[r2SCAN+rVV10] Ba2Zn2P3 (C2/m): G-modulus = 36.2 GPa, elastic modulus (E) = 88.7 GPa, Poisson's ratio (μ) = 0.22, crystal density = 4.89 g/cm3, bulk modulus of elasticity = 53.2 GPa, A^U = 0.25
[DFT-HSE06] sodium calcium molybdenum oxide (Na₃Ca₂MoO₆) (C2/m): computed electronic band gap = 2.1 eV
[DFT-r2SCAN] Zr-Mn-Au compound ZrMnAu₄ (P4/mmm): magnetic moment = 0.6 μB per atom
[r2SCAN+rVV10] rubidium plutonium hafnium sulfide (Rb₄Pu₃HfS₈) (R3̄m): magnitude of ms(Pu) with SOC = 4.67 Bohr magnetons, total spin mag. moment incl. SO coupling = 15.53 μB per formula unit